DFT (PBEsol) gives substitutional tungsten (WAg) in Ag [Fm-3m, #225] (remark: this method missed its lab check) a diagonal component of the isotropic elastic dipole tensor, P11 = P22 = P33 (positive for lattice expansion) of -0.6 eV.

r2SCAN meta-GGA gives a cobalt-for-magnesium substitution (CoMg) in MgO [Fm-3m, #225] (lowest formation energy configuration for each q) (remark: the spin is unsure; not checked against measurements) a principal value of the isotropic elastic dipole tensor, P, for q = +1 and EF = E_VBM (positive = expansive) of -3.2 eV.

RPBE gives substitutional iridium (IrNi) in fcc Ni (remark: this method missed its lab check) a diagonal component of the isotropic elastic dipole tensor, P11 = P22 = P33 (positive for lattice expansion) of 5.0 eV.

r2SCAN meta-GGA predicts that substitutional beryllium (BeIr) in fcc Ir (remark: the same calculation in PBEsol missed its lab check) has a diagonal component of the isotropic elastic dipole tensor, P11 = P22 = P33 (positive for lattice expansion) of -8.7 eV.

RPBE predicts that interstitial carbon (C_i) in fcc Rh (at the energy minimum of the migration path) (remark: the same calculation in PBEsol missed its lab check) has a diagonal component of the isotropic elastic dipole tensor, P11 = P22 = P33 (positive for lattice expansion) of 12.2 eV.

r2SCAN meta-GGA gives substitutional gallium (GaAl) in fcc Al (remark: the same calculation in PBEsol missed its lab check) a diagonal component of the isotropic elastic dipole tensor, P11 = P22 = P33 (positive for lattice expansion) of 0.5 eV.

r2SCAN meta-GGA predicts that substitutional yttrium (YCu) in fcc Cu (remark: the same calculation in PBEsol missed its lab check) has a diagonal component of the isotropic elastic dipole tensor, P11 = P22 = P33 (positive for lattice expansion) of 17.0 eV.

HSE06 hybrid DFT gives substitutional tin (SnSi) in Si-I (lowest formation energy configuration for each q) an elastic dipole P at charge 0, with Pij = P δij (positive for expansion of the host) of 7.1 eV.

r2SCAN meta-GGA predicts that a magnesium-for-zirconium substitution (MgZr) in rock-salt ZrN (remark: not checked against measurements) has a diagonal component of the isotropic elastic dipole tensor, P11 = P22 = P33 (positive for lattice expansion) of -4.6 eV.

r2SCAN meta-GGA gives S on Si's site in NiSi2 [Fm-3m] (remark: not checked against measurements) a diagonal component of the isotropic elastic dipole tensor, P11 = P22 = P33 (positive for lattice expansion) of 4.2 eV.

RPBE gives a gallium-for-silicon substitution (GaSi) in CaF2-type CoSi2 (remark: not checked against measurements) a diagonal component of the isotropic elastic dipole tensor, P11 = P22 = P33 (positive for lattice expansion) of 4.2 eV.

RPBE predicts that a chromium-for-aluminum substitution (CrAl) in B2 AlNi [Pm-3m, #221] (remark: not checked against measurements) has a diagonal component of the isotropic elastic dipole tensor, P11 = P22 = P33 (positive for lattice expansion) of 1.0 eV.